According to DFT (r2SCAN), Sr2CoVAsO3 (P4/nmm) has a ρ_calc of 5.75 g/cm³, an energy relative to competing phases of 10 meV atom⁻¹, an energy of cohesion of 5.26 eV atom⁻¹ and a DOS at EF of 0.42 per eV per atom.
According to DFT (r2SCAN), Hf6N (R-3) has a ρ_calc of 13.15 g/cm³, an energy relative to competing phases of -9 meV atom⁻¹, an energy of cohesion of 6.75 eV atom⁻¹ and a DOS at EF of 0.74 per eV per atom.
At the DFT (r2SCAN) level, Ti2Co9Al (P4/mmm) shows a ρ_calc of 7.84 g/cm³, an energy relative to competing phases of 109 meV atom⁻¹, an energy of cohesion of 4.79 eV atom⁻¹ and a DOS at EF of 0.54 per eV per atom.
According to r2SCAN+rVV10, Ca3CdO4 (I4/mmm) has a ρ_calc of 4.59 g/cm³, an energy relative to competing phases of 0 meV atom⁻¹ and an energy of cohesion of 5.22 eV atom⁻¹.
At the DFT (r2SCAN) level, MgInF3 (Pm-3m) shows a ρ_calc of 4.82 g/cm³, an energy relative to competing phases of 95 meV atom⁻¹ and an energy of cohesion of 4.30 eV atom⁻¹.
At the DFT (r2SCAN) level, RhTi3V4S14 (P3) shows a ρ_calc of 3.78 g/cm³, an energy relative to competing phases of 37 meV atom⁻¹ and an energy of cohesion of 4.83 eV atom⁻¹.
At the DFT (PBEsol) level, Ta2Te (P4/nmm) shows a ρ_calc of 12.80 g/cm³, an energy relative to competing phases of -8 meV atom⁻¹ and a DOS at EF of 0.81 per eV per atom.
At the DFT (r2SCAN) level, BaGa(BO3)F2 (P63/m) shows a ρ_calc of 5.07 g/cm³, an energy relative to competing phases of -21 meV atom⁻¹ and an energy of cohesion of 5.69 eV atom⁻¹.
At the DFT (r2SCAN) level, L12 AgAu3 (Pm-3m) shows a ρ_calc of 16.64 g/cm³, an energy relative to competing phases of -6 meV atom⁻¹, an energy of cohesion of 3.34 eV atom⁻¹ and a DOS at EF of 0.27 per eV per atom.
According to r2SCAN+rVV10, CsTiReN4 (R-3m) has a ρ_calc of 4.88 g/cm³, an energy relative to competing phases of 80 meV atom⁻¹ and an energy of cohesion of 5.45 eV atom⁻¹.
At the DFT (r2SCAN) level, Mg6Ti2N (P-3m1) shows a ρ_calc of 2.53 g/cm³, an energy relative to competing phases of 33 meV atom⁻¹, an energy of cohesion of 3.17 eV atom⁻¹ and a DOS at EF of 0.43 per eV per atom.
According to r2SCAN+rVV10, rocksalt HfC (Fm-3m) has a ρ_calc of 12.74 g/cm³, an energy relative to competing phases of -85 meV atom⁻¹, an energy of cohesion of 8.32 eV atom⁻¹ and a DOS at EF of 0.12 per eV per atom. Measurements on HfC (Fm-3m) find a density of 12.6 g/cm³ (NaCl type) and a cohesive energy of 8.05 eV per atom (cubic, atomization energy from thermochemical data at 298 K).
At the DFT (r2SCAN) level, CaNiAs (Pnma) shows a ρ_calc of 5.47 g/cm³, an energy relative to competing phases of 63 meV atom⁻¹, an energy of cohesion of 4.05 eV atom⁻¹ and a DOS at EF of 0.57 per eV per atom.
According to DFT (r2SCAN), Ru2TiAl (P4/mmm) has a ρ_calc of 8.33 g/cm³, an energy relative to competing phases of -1 meV atom⁻¹, an energy of cohesion of 6.04 eV atom⁻¹ and a DOS at EF of 0.58 per eV per atom.
At the r2SCAN+rVV10 level, RbReO4 (Pbcn) shows a ρ_calc of 4.86 g/cm³, an energy relative to competing phases of 26 meV atom⁻¹ and an energy of cohesion of 5.40 eV atom⁻¹. As measured, RbReO4 (H0_4, I41/a) has a density of 4.99 g/cm³.
At the DFT (r2SCAN) level, Mn6Ga2B (I4/mmm) shows a ρ_calc of 6.58 g/cm³, an energy relative to competing phases of 70 meV atom⁻¹, an energy of cohesion of 3.64 eV atom⁻¹ and a DOS at EF of 0.45 per eV per atom.
At the r2SCAN+rVV10 level, GdBi11Ge12Te36 (P321) shows a ρ_calc of 6.43 g/cm³, an energy relative to competing phases of 3 meV atom⁻¹ and an energy of cohesion of 3.10 eV atom⁻¹.
At the DFT (r2SCAN) level, Hf4As8O27 (P21) shows a ρ_calc of 4.71 g/cm³, an energy relative to competing phases of 33 meV atom⁻¹ and an energy of cohesion of 5.27 eV atom⁻¹.
At the DFT (r2SCAN) level, HgTeO3 (P-1) shows a ρ_calc of 7.87 g/cm³, an energy relative to competing phases of 15 meV atom⁻¹ and an energy of cohesion of 3.07 eV atom⁻¹. When HgTeO3 (phase not stated) is measured, the density is 7.66 g/cm³.
According to DFT (r2SCAN), Pd2AuAl (P4/mmm) has a ρ_calc of 11.99 g/cm³, an energy relative to competing phases of -6 meV atom⁻¹, an energy of cohesion of 4.44 eV atom⁻¹ and a DOS at EF of 0.30 per eV per atom.
At the DFT (r2SCAN) level, V2W2O11 (Amm2) shows a ρ_calc of 4.58 g/cm³, an energy relative to competing phases of 109 meV atom⁻¹ and an energy of cohesion of 6.05 eV atom⁻¹.
At the r2SCAN+rVV10 level, PdPtHg2Bi2 (P-1) shows a ρ_calc of 13.62 g/cm³, an energy relative to competing phases of 66 meV atom⁻¹, an energy of cohesion of 3.02 eV atom⁻¹ and a DOS at EF of 0.33 per eV per atom.
According to r2SCAN+rVV10, Sr2CuAsTe (P63/mmc) has a ρ_calc of 5.36 g/cm³, an energy relative to competing phases of 48 meV atom⁻¹ and an energy of cohesion of 4.05 eV atom⁻¹.
According to DFT (r2SCAN), SrRuO3 (Cmcm) has a ρ_calc of 6.47 g/cm³, an energy relative to competing phases of 33 meV atom⁻¹ and an energy of cohesion of 5.34 eV atom⁻¹. When SrRuO3 (orthorhombic, Pnma) is measured, the density is 6.484 g/cm³.
At the DFT (r2SCAN) level, AlTiSbO6 (P42nm) shows a ρ_calc of 5.25 g/cm³, an energy relative to competing phases of 11 meV atom⁻¹ and an energy of cohesion of 5.74 eV atom⁻¹.
According to DFT (r2SCAN), NiPd3Si4 (C2/m) has a ρ_calc of 7.06 g/cm³, an energy relative to competing phases of 158 meV atom⁻¹, an energy of cohesion of 4.81 eV atom⁻¹ and a DOS at EF of 0.26 per eV per atom.
At the DFT (PBEsol) level, Cu3S2 (R-3m) shows a ρ_calc of 5.60 g/cm³, an energy relative to competing phases of 32 meV atom⁻¹ and a DOS at EF of 0.53 per eV per atom.
According to DFT (r2SCAN), ScZr6TaC8 (Fm-3m) has a ρ_calc of 7.08 g/cm³, an energy relative to competing phases of 13 meV atom⁻¹, an energy of cohesion of 7.64 eV atom⁻¹ and a DOS at EF of 0.12 per eV per atom.
According to r2SCAN+rVV10, Hg7Te (P-4m2) has a ρ_calc of 11.79 g/cm³, an energy of cohesion of 0.93 eV atom⁻¹ and a DOS at EF of 0.30 per eV per atom.
According to DFT (r2SCAN), La3SmInBiAs3 (P4/nmm) has a ρ_calc of 6.83 g/cm³, an energy relative to competing phases of 43 meV atom⁻¹ and a DOS at EF of 0.19 per eV per atom.
According to DFT (r2SCAN), ReCo (P-6m2) has a ρ_calc of 15.86 g/cm³, an energy relative to competing phases of 183 meV atom⁻¹, an energy of cohesion of 5.96 eV atom⁻¹ and a DOS at EF of 0.74 per eV per atom.
At the r2SCAN+rVV10 level, Ag2CdSnPo4 (I-42m) shows a ρ_calc of 7.31 g/cm³, an energy relative to competing phases of 78 meV atom⁻¹, an energy of cohesion of 2.65 eV atom⁻¹ and a DOS at EF of 0.04 per eV per atom.